{"formula": "2H-WSe2", "sg": "#194", "case": "Ta_i center", "xc": "r2SCAN+rVV10 with HSE06 band edges", "remark": "a lower state may be missing; spin-orbit coupling matters here, and is left out; less sure for a partly filled d or f shell; a charge may not be stable", "ε(3+/2+) − Ev [eV]": 0.04, "Ec − ε(3+/2+) [eV]": 1.46, "ε(0/2-) − Ev [eV]": 1.32, "Ec − ε(0/2-) [eV]": 0.19}
{"formula": "an extra Sn atom in amorphous sp²-bonded BN", "case": "mean over cells' lowest sites", "xc": "r2SCAN", "remark": "not checked against measurements; the glass is a bond-switching model; charge or spin leaves the guest in some cells", "ε(2+/1+) − Ev [eV]": 1.15}
{"formula": "La_Pt defect in a free-standing 1T-PtSe2 monolayer", "xc": "r2SCAN+rVV10", "remark": "such values missed their lab check", "ε(1+/0) − Ev [eV]": 0.08, "Ec − ε(1+/0) [eV]": 1.50, "ε(+1/0) vs. vacuum [eV]": -5.87, "ε(0/1-) − Ev [eV]": 0.87, "Ec − ε(0/1-) [eV]": 0.70, "ε(0/-1) vs. vacuum [eV]": -5.08}
{"formula": "Al7BN8", "sg": "#8", "case": "Sn_B center, ordered alloy", "xc": "G₀W₀@r2SCAN + r2SCAN relaxation energies", "remark": "the host's gap may be too narrow; not converged with the cell's size; not checked against measurements", "ε(1+/1-) − Ev [eV]": 4.12}
{"formula": "Cl_Bi in free-standing monolayer BiOCl", "xc": "HSE06", "remark": "one charge is never the lowest in HSE06 (negative U); such values missed their lab check", "ε(2+/1+) − Ev [eV]": 1.09, "Ec − ε(2+/1+) [eV]": 2.68, "ε(+2/+1) vs. vacuum [eV]": -7.09, "ε(1+/0) − Ev [eV]": 0.41, "Ec − ε(1+/0) [eV]": 3.36, "ε(+1/0) vs. vacuum [eV]": -7.77}
{"formula": "α-Al2O3", "sg": "#167", "case": "Sb_Al center, spin state with total moment 1 μB for defect charge -3 and 0 μB for defect charge -4, metastable form of the defect at charge -4", "xc": "r2SCAN", "remark": "one charge is never the lowest (negative U); an unsure charge correction; one charge would lose its carrier to a band; this method missed its lab check", "ε(3-/4-) − Ev [eV]": 7.20, "Ec − ε(3-/4-) [eV]": -0.05}
{"formula": "wurtzite GaN", "case": "Ca_Ga center", "xc": "r2SCAN with HSE06 band edges + a polaron self-interaction correction", "remark": "may be too deep; the host's gap may be too narrow; this method missed its lab check", "ε(0/1-) − Ev [eV]": 0.74, "Ec − ε(0/1-) [eV]": 2.48, "measured": "GaN (P63mc): defect level above the valence band = 169 meV (for Ca, acceptor)"}
{"formula": "CaF2", "sg": "#225", "case": "Sb_Ca center", "xc": "r2SCAN with HSE06 band edges", "remark": "an unsure finite-size correction; the host's gap may be too narrow", "ε(2-/3-) − Ev [eV]": 7.77, "Ec − ε(2-/3-) [eV]": 1.67}